Simulation summary

FeB-type hafnium monosilicide | MS-PBEl | density of states within about 0.2 eV of the Fermi energy: 0.215 states/eV per atom
Pb4CaTe5 in R-3m, no. 166 | r2SCAN | direction-averaged hole mass mh (harmonic mean): 0.163 m_0
C18H8N4S2 in C2/m, no. 12 | r²SCAN+D3(BJ)-ATM | me*: 1.78 m_0
MgHg2S3 in Cc, no. 9 | SevenNet-0 (machine-learned potential) (remark: without LO-TO splitting) | highest Γ-point phonon frequency: 313 cm-1
In5GaSb3As3 in Cm, no. 8 | WC (remark: doubtful: it includes the strain energy of another functional's geometry) | E_f: -0.1 eV/atom
C18H10Cl2O2Se2 in P-1, at 4 GPa | HSE06+D3 | calculated smallest valence-to-conduction band gap at the same k-point: 1.637 eV
Cs4CdIn2Cl12 in R-3m, no. 166, on the lattice of Cs4CdBi2Cl12 | r2SCAN | me*: 0.39 m_0
2H delafossite copper aluminum dioxide, +2.4% uniaxial strain along [11-20] | r2SCAN | calculated VBM–CBM gap: 2.2 eV
V2Ga3Si in Fdd2 | PBEsol | E_f: -0.1 eV/atom
Pd4Ni in R-3m, no. 166, spins alternating (11-20) planes | PBEsol | calculated VBM–CBM gap: 0.0 eV
ScTiMn4 in P4/mmm, no. 123 | PET-OMat-S (machine-learned potential) | isotropic shear modulus μ (Hill approximation): 84.90 GPa | isotropic Young's modulus in the Voigt–Reuss–Hill (VRH) scheme: 201.7 GPa | single-crystal elastic constant C11: 234.6 GPa | single-crystal elastic constant C12: 41.66 GPa | single-crystal elastic constant C13: 53.43 GPa | single-crystal elastic constant C33: 203.2 GPa
LuScSi in I4/mmm, no. 139, -3% biaxial strain in the (001) plane, other dimensions held | PBEsol | density of states within about 0.2 eV of the Fermi energy: 1.248 states/eV per atom | strain energy: 22.54 meV/atom | mean in-plane stress σ∥ (positive = tensile): -5.737 GPa
Hf2PtSi2 in C2/m, no. 12 | r2SCAN | mean distance d_avg of the 4 nearest atoms from the Pt site: 2.442 Å
C10H18Br2N4S2Sn in P-1, no. 2, +2.4% uniaxial strain along [010], other dimensions held | PET-MAD-S 1.6+D3(BJ) (machine-learned potential) (remark: doubtful: the cells may differ in a second way, such as a distortion that only some of them made, so their differences needn't come from the stated change) | strain energy: 0.189 meV/atom
CrTa2CN2 in I4/mmm, no. 139 | PBEsol | mass per unit volume: 12.32 g/cm3 | average nearest-neighbor distance: 2.076 Å | lattice parameter along the a axis: 3.029 Å | lattice parameter c: 13.34 Å | mean distance d_avg of the 6 nearest atoms from the Ta site: 2.177 Å
Na2BeSnP2 in P3m1, no. 156 | r2SCAN | direction-averaged hole mass mh (harmonic mean): 0.307 m_0 | isotropic shear modulus μ (Hill approximation): 20.32 GPa | isotropic Young's modulus in the Voigt–Reuss–Hill (VRH) scheme: 52.73 GPa | single-crystal elastic constant C11: 127.3 GPa | single-crystal elastic constant C12: 27.65 GPa